Q: What does transition-state theory on optB88-vdW//r²SCAN+rVV10 give for the reaction Mo(CO)6 → Mo(CO)5* + CO at a full inhibitor layer of trimethoxy(propyl)silane (bound by Si(nPr)(OMe)3 + H* → SiC5H13O2* + CH4O; 2.8 per nm²) on OH-terminated amorphous SiO2 (4.1 OH nm⁻²) (1.45 nm² supercell, gas pressure 10 Pa) (remark: not checked against measurements; from a constrained structure, not a true saddle; one patch of a glass that a learned potential made; the slab has a lower form; with estimated vibrations)?
A: The log10(k/s⁻¹) from the adsorbed state at 250 °C is -24.5.

Task: estimate the transition-state theory on rev-vdW-DF2//r²SCAN+rVV10 result for the reaction F* + HfCl4 → Cl* + HfFCl3 on amorphous Si3N4 with 4.3 × 10¹⁴ F/cm² and 4.3 × 10¹⁴ NH/cm² (1.16 nm² supercell, gas pressure 10 Pa) (remark: this method missed its lab check on sticking probabilities; its edge-sharing tetrahedra may be unusually reactive; one patch of a glass that a learned potential made; the slab has a lower form).
Answer: log10(k/s⁻¹) from the adsorbed state at 250 °C 1.7